CaPtBN (P4/nmm, no. 129) by rMS-RPBEl -> mean density of states in a window of roughly ±0.2 eV centred on EF 0.136 states/eV per atom
In2Ga3AlAs6 (Pmm2) by PBEsol -> volume per atom 24.4 Å3/atom
BeHg2Se2Te (Imm2, no. 44) by PBEsol -> softest optical mode frequency at q = 0 (negative if unstable) 25.29 cm⁻¹
dolomite-type SrMgC2O6, +2% biaxial strain parallel to (0001), zero out-of-plane strain by r2SCAN -> average nearest-neighbor distance ⟨dNN⟩ 1.502 angstrom, d_min(Sr–first shell) 2.604 angstrom, longest Sr bond length in the first coordination shell 2.604 angstrom
TaP4 (C2/c, no. 15) by PBEsol -> ΔHf -0.39 eV per atom
BiIn2SbTe6 (Pm, no. 6), (001) biaxial strain, ε = -3% by r2SCAN+D3(BJ) -> softest optical mode frequency at q = 0 (negative if unstable) 33.50 cm⁻¹
Sr3BPO3 (P63/mmc), on the lattice of Ba3BPO3 by r2SCAN -> average nearest-neighbor distance ⟨dNN⟩ 2.126 angstrom, mean distance between the Sr site and its first-shell neighbors 2.695 angstrom
HfSeH2 (R3m, no. 160), (0001) biaxial strain, ε = -2.25% by HSE06 -> cell length a 3.395 angstrom, lattice parameter c 13.79 angstrom, ρ_calc 9.391 g/cm3, average nearest-neighbor distance ⟨dNN⟩ 2.141 angstrom, d_min(Se–first shell) 2.582 angstrom, longest Se bond length in the first coordination shell 3.161 angstrom